Calculations on the reaction Hf* + 2 GaCl3(g) → [2 Ga in Hf's place, with 2 Cl adsorbed]* + HfCl4(g) at a top Hf atom (originally bonded to 6 O) on bare monoclinic HfO2(-111) (1.31 nm² cell) with ωB97M-V//r²SCAN+rVV10 (remark: not checked against measurements) yield a ΔE$_{rxn}$ of the conversion of -0.76 eV.

With RPBE//r²SCAN+rVV10, we obtain for the reaction Al* + MoF6(g) → [1 Mo in Al's place, with 3 F adsorbed]* + AlF3(g) at a top Al atom (originally bonded to 3 O) on clean (0001)-oriented α-Al$_2$O$_3$ slab (1.37 nm² surface cell) (remark: not checked against measurements) a ΔE$_{rxn}$ of the conversion of -4.36 eV.